First-principles data

## tetragonal (P42/nmc) phase of HfO2 doped with Y on 6.25% of cation sites, with 1.56% of the O sites vacant for charge compensation, in-plane cell vectors of the polar phase's (001) plane scaled by +3% biaxial strain, own orientation of lowest energy, one special quasi-random Hf30Y2O63 cell
r2SCAN+rVV10 results
remark: the tetragonal cell is distorted, and is tetragonal only on average
Q_Bader(Hf), mean: 2.73 e